First-principles data

Crystal  Symmetry  Case  Method  Remark  Isotropic ¹⁷O hyperfine coupling a [MHz]  Axial ¹⁷O hyperfine coupling b (A∥ = a + 2b) [MHz]  Quadrupole coupling eQVzz/h of ¹⁷O [MHz]  Net spin on the atom (in its Voronoi cell) [electrons]
α-quartz SiO2  P3221, trigonal  pair made of C on the Si site and H in an interstitial position (C_Si–H_i), charge 0, spin 1/2, about C1 symmetry, nucleus: O with 1 C at 1.38 Å and 1 Si at 1.65 Å, 1.38 Å from the atom with the most spin  DD-PBE0 on HSE06 geometries  this charge is never the stable one  -12.1  -16.1  -9.26  0.080
monoclinic HfO2  P21/c  interstitial Li, charge 0, spin 1/2, about C1 symmetry, nucleus: O with 4 Hf at 2.12 to 2.28 Å, 2.13 Å from the atom with the most spin  DD-PBE0 on HSE06 geometries  this charge is never the stable one  -2.08  -7.07  -0.60  0.088